DFT results

zinc-blende ZnS (F-43m), aluminum–sodium defect pair (AlZn–NaZn), defect charge 0, Cs point symmetry by RPBE at r2SCAN's lattice (remark: the defect has a further local mode, which wasn't calculated) → mean distance from Al to 4 S neighbours (for the defect's Al, 64-site cell, one k-point) 2.264 Å